crystal, case, method, remark, Arrhenius activation energy of molecular desorption at 250 °C [eV], log10(ν_des / s⁻¹) for desorption of the intact molecule at 250 °C, log10(k_des/s⁻¹) for molecular desorption at 150 °C, log10(k_des/s⁻¹) for molecular desorption at 250 °C
a-SiO₂ with a surface OH coverage of 4.1 per nm², "(2,4-dimethylpentadienyl)(ethylcyclopentadienyl)ruthenium adsorbed on a full inhibitor layer of (dimethylamino)trimethylsilane (bound by SiMe3(NMe2) + H* → SiC3H9* + C2H7N; 2.8 per nm²), less one molecule per cell,, in-plane cell area 1.45 nm²", transition-state theory on r²SCAN+rVV10, not checked against measurements; one patch of a glass that a learned potential made; the slab has a lower form; with estimated vibrations, 0.66, 18.9, 11.0, 12.5